Simulation summary

Crystal & Symmetry & System & Functional & max. principal κ_L (300 K, BTE, r2SCAN) [W m⁻¹ K⁻¹] & Isotopically pure average lattice thermal conductivity at 300 K (r2SCAN, BTE) [W m⁻¹ K⁻¹] & 4ph scattering rate Γ_4ph normalised by the total rate for heat-carrying modes at 300 K (BTE with r2SCAN force constants) [%] & Phonon MFP at 50% of cumulative κ_L at 300 K from the Boltzmann transport equation with r2SCAN [nm] & a-axis lattice thermal conductivity at 300 K (r2SCAN, phonon BTE) [W m⁻¹ K⁻¹] & Phonon thermal conductivity along b at 300 K from r²SCAN Boltzmann transport calculations [W m⁻¹ K⁻¹] \\
\hline
SnAs2 & Pnma & temperature: 300 & DFT (r2SCAN) & 17.84 & 8.55 & 9.3 & 52.4 & 4.25 & 17.84 \\